DFT results

low-density a-InGaZnO<sub>4</sub> model with ρ = 4.75 g·cm⁻³, O atom (bonded to 1 In, 1 Ga and 1 Zn; 2.78 Å from the defect) at an O vacancy holding one H (charge -1; as H on metal; the missing O was bonded to 2 In and 1 Ga; nearest metals Ga at 1.9 Å, In at 2.0 Å, In at 3.1 Å, Zn at 3.1 Å and In at 3.8 Å)
functional: HSE06 on r2SCAN geometries
remark: such values missed their lab check; a learned potential made the glass; it may ionize in a larger cell; metals trap two of the electrons, and in HSE06 such forms are almost never as stable as charge +1
¹⁷O C_Q: 5.49 MHz